DFT results

Q: What does HSE06 ΔSCF on r2SCAN+rVV10 geometries give for a Cl atom (bonded to Al; one of 3 alike) of intact adsorbed AlCl3 on α-cristobalite SiO2(101) surface carrying 4.9 Si-H per nm² (θ = 0.61 nm⁻²) (remark: its lab check passed, but had no case like this)?
A: The core-level Cl 2p3/2 binding energy (from the vacuum level of the adsorbate-free surface, calibrated to one measured line) is 204.38 eV.

Task: estimate the r2SCAN ΔSCF on r2SCAN+rVV10 geometries result for a Cl atom (in Cl3Zr; bonded to Zr; accepting an H bond from N; one of 3 alike) of the adsorbed product of the step N-H* + ZrCl4 → N-ZrCl3* + HCl on NH-terminated TiN(111) (1 ML of NH on the sites of the next N layer) (θ = 1.08 nm⁻²) (remark: its lab check passed, but had no case like this; an idealized termination; the product may have lower forms).
Answer: core-level Cl 2p3/2 binding energy (from the Fermi level, calibrated to one measured line) 198.49 eV